First-principles data

When Ga3PdLa3Ge2 [P-62m] is calculated with r²SCAN (remark: metallic, and in good metals electrons carry most of the heat), the bulk over shear modulus is 2.38, the longitudinal sound speed is 4.01 km/s, the transverse sound speed is 2.08 km/s, the mean sound speed is 2.33 km/s, the Debye temperature is 245 K and the minimum lattice thermal conductivity is 0.57 W/(m K).